Computed values

gaseous Ni(PF3)4, name: tetrakis(trifluorophosphine)nickel by ωB97X-D3(BJ) -> Ni-P distance (center to ligand) 2.088 Å, smallest P-Ni-P angle 109 degrees, largest P-Ni-P angle 110 degrees